Simulation summary

Compound  Space group  Functional  Result
Mg2Ir2Si  Immm  r2SCAN  occupation n_5d per Ir atom 8.4; centre of gravity of the occupied Ir 5d states with respect to the Fermi energy -3.08 eV; occupation n_3p per Si atom 2.9; centre of gravity of the occupied Si 3p states with respect to the Fermi energy -4.78 eV
LaNiP2  I-4m2  r2SCAN  occupation n_5d per La atom 2.2; occupation n_4f per La atom 0.2; centre of gravity of the occupied La 4f states with respect to the Fermi energy -1.86 eV; occupation n_3d per Ni atom 8.8; centre of gravity of the occupied Ni 3d states with respect to the Fermi energy -1.97 eV; occupation n_3p per P atom 3.6
PtLaBa  No. 164  r2SCAN+rVV10  occupation n_5p per Ba atom 5.9; centre of gravity of the occupied Ba 5p states with respect to the Fermi energy -14.51 eV; occupation n_5d per La atom 2.3; centre of gravity of the occupied La 5d states with respect to the Fermi energy -2.33 eV; occupation n_4f per La atom 0.2; centre of gravity of the occupied La 4f states with respect to the Fermi energy -3.04 eV
Sr4SbPO  I4mm  r2SCAN+rVV10  occupation n_2p per O atom 5.4; centroid of the occupied O 2p PDOS (E_VBM = 0) -3.05 eV
MgCdZn2Te4  I-42m  r2SCAN+rVV10  occupation n_5p per Te atom 5.1; centroid of the occupied Te 5p PDOS (E_VBM = 0) -2.06 eV
C5N5S3Cl  P21/c  r2SCAN+rVV10  occupation n_2p per C atom 2.2; centroid of the occupied C 2p PDOS (E_VBM = 0) -5.83 eV; occupation n_2p per N atom 3.4; centroid of the occupied N 2p PDOS (E_VBM = 0) -4.17 eV; occupation n_3p per S atom 3.6; centroid of the occupied S 3p PDOS (E_VBM = 0) -3.98 eV
PtSb  No. 11  r2SCAN  occupation n_5d per Pt atom 9.0; centre of gravity of the occupied Pt 5d states with respect to the Fermi energy -3.81 eV; occupation n_5s per Sb atom 1.7; centre of gravity of the occupied Sb 5s states with respect to the Fermi energy -9.81 eV; occupation n_5p per Sb atom 3.2; centre of gravity of the occupied Sb 5p states with respect to the Fermi energy -4.35 eV
CoNbTe2  P21/c  r2SCAN+rVV10  occupation n_3d per Co atom 7.9; centre of gravity of the occupied Co 3d states with respect to the Fermi energy -2.25 eV; occupation n_4d per Nb atom 4.4; centre of gravity of the occupied Nb 4d states with respect to the Fermi energy -2.77 eV; occupation n_5s per Te atom 1.8; centre of gravity of the occupied Te 5s states with respect to the Fermi energy -11.85 eV
C11H10Cl2N2O9  No. 18  r2SCAN+rVV10  occupation n_2p per C atom 2.7; centroid of the occupied C 2p PDOS (E_VBM = 0) -4.80 eV; occupation n_1s per H atom 0.6; centroid of the occupied H 1s PDOS (E_VBM = 0) -5.99 eV; occupation n_2p per O atom 4.7; centroid of the occupied O 2p PDOS (E_VBM = 0) -2.67 eV
Cr3Ta3N  No. 227  r2SCAN  occupation n_5d per Ta atom 3.8; centre of gravity of the occupied Ta 5d states with respect to the Fermi energy -2.87 eV; occupation n_3d per Cr atom 5.1; centre of gravity of the occupied Cr 3d states with respect to the Fermi energy -2.18 eV; occupation n_2p per N atom 4.1; centre of gravity of the occupied N 2p states with respect to the Fermi energy -6.59 eV
AlTi4C2P  No. 187  r2SCAN  occupation n_3p per P atom 3.8; centre of gravity of the occupied P 3p states with respect to the Fermi energy -3.39 eV
NpAcK2O6  No. 14  r2SCAN  occupation n_6d per Np atom 1.8; centroid of the occupied Np 6d PDOS (E_VBM = 0) -3.01 eV; occupation n_5f per Np atom 3.5; centroid of the occupied Np 5f PDOS (E_VBM = 0) -1.97 eV; occupation n_2p per O atom 4.6; centroid of the occupied O 2p PDOS (E_VBM = 0) -1.80 eV
InCo2Y  No. 51  r2SCAN  occupation n_4d per Y atom 2.2; centre of gravity of the occupied Y 4d states with respect to the Fermi energy -2.43 eV; occupation n_3d per Co atom 7.7; centre of gravity of the occupied Co 3d states with respect to the Fermi energy -2.75 eV; occupation n_5s per In atom 1.2; centre of gravity of the occupied In 5s states with respect to the Fermi energy -6.22 eV
SrNi2(PO4)2  P-1  r2SCAN+U  occupation n_3d per Ni atom 8.2; centroid of the occupied Ni 3d PDOS (E_VBM = 0) -2.58 eV; occupation n_3p per P atom 1.0; centroid of the occupied P 3p PDOS (E_VBM = 0) -5.39 eV; occupation n_2p per O atom 5.1; centroid of the occupied O 2p PDOS (E_VBM = 0) -3.17 eV
Ba3Te2O9  No. 194  r2SCAN  occupation n_5p per Ba atom 5.9; centroid of the occupied Ba 5p PDOS (E_VBM = 0) -10.41 eV; occupation n_5s per Te atom 0.7; centroid of the occupied Te 5s PDOS (E_VBM = 0) -8.80 eV; occupation n_5p per Te atom 1.3; centroid of the occupied Te 5p PDOS (E_VBM = 0) -4.71 eV
Al5InSr3Ba2  No. 187  r2SCAN  occupation n_3p per Al atom 2.6; centre of gravity of the occupied Al 3p states with respect to the Fermi energy -2.21 eV